We ran DFT (PBEsol) on the (100) monoclinic YSc4N5 surface [C2/m, No. 12] (film thickness 18.6 Å) and found that its γ_surf is 3.07 J/m2.

We ran DFT (PBE) on Ru3Ga [P63/mmc] and found that its lattice parameter along the a axis is 5.450 Å, its c lattice constant is 4.358 Å, its mass density is 11.05 g/cm3, its mean nearest-neighbour distance is 2.671 Å and its shortest nearest-neighbor distance is 2.671 Å.

We ran DFT (PBE) on the (11-20) surface of SnGe5 [P3m1] (6.3 Å film, hydrogen-capped) and found that its film thickness t between the outermost non-hydrogen atom centers is 4.356 Å and its d_min (non-H atoms only) is 2.475 Å.

When the (001) surface of cubic ReTe2 (rhenium ditelluride) [Pa-3, No. 205] (film thickness 13.1 Å) is calculated with DFT (PBE), the mean nearest-neighbour distance is 2.650 Å, the distance between the top and bottom atomic planes of the slab is 11.44 Å and the shortest nearest-neighbor distance is 2.621 Å.

We ran DFT (PBE) on tetragonal PbZrO3 (lead zirconium oxide) [P4mm, No. 99] and found that its lattice parameter along the a axis is 4.164 Å, its c lattice constant is 4.318 Å, its mass density is 7.684 g/cm3, its mean nearest-neighbour distance is 2.150 Å and its mean shortest distance from Zr to any other atom is 1.979 Å. Experiment gives PbZrO3 (Pbam) a density of 8.3 g/cm³.

We ran DFT (PBE) on a 2D form of 1T-platinum(IV) selenide (layer count 4) and found that its density of states at the Fermi energy is 0.178 states/eV per atom.

We ran HSE06@PBE on the (010) orthorhombic ordered Hf0.5Zr0.5O2 surface [Pmmn, No. 59] (film thickness 7.2 Å) and found that its theoretical E_g is 5.44 eV.

We ran DFT-LDA on the (11-20) surface of SnGe2SeTe2 [P3m1] (4.1 Å film) and found that its γ_surf is 0.37 J/m2.

When a Br atom occupying a S lattice site (site 1 of 4) in hexagonal ordered NbW0.5Mo0.5S4 [P-6m2, No. 187] (site fraction 1/24) is calculated with r2SCAN meta-GGA (remark: doubtful: it includes the strain energy of another functional's geometry), the energy of substitution is -0.31 eV.

We ran HSE06 hybrid DFT on the (110) surface of galena (lead sulphide) (film thickness 4.2 Å) and found that its theoretical minimum vertical band gap is 2.617 eV. Experimentally, bulk PbS (rocksalt, Fm-3m) has a smallest direct gap of 0.41 eV (300 K, direct).

We ran DFT (PBE) on a P atom occupying a Si lattice site (site 1 of 4) in monoclinic SnSi2C3 [Cm, No. 8] (site fraction 1/8) and found that its lattice parameter along the a axis is 16.92 Å, its b-axis length is 3.249 Å, its c lattice constant is 5.679 Å, its average of the 4 shortest interatomic distances from the doping site is 1.881 Å and its ΔV/V (per-atom volumes) is -0.683 %.

We ran r2SCAN+rVV10 on a Mn atom occupying a Li lattice site in tetragonal LiOH (anhydrous lithium hydroxide) [P4/nmm, No. 129] (site fraction 1/16) and found that its total magnetization of the cell is 4 μB and its largest single-site spin moment (m_max) is 3.983 μB.